Cu3CdO4 (Pm-3m, cubic) by PET-OMat-S (machine-learned potential) => lowest optical phonon at the zone centre (negative if imaginary) 53.08 cm⁻¹
TiHfSiGe (Pm, monoclinic) by MACE-MPA-0 (machine-learned potential) => lowest optical phonon at the zone centre (negative if imaginary) 89.34 cm⁻¹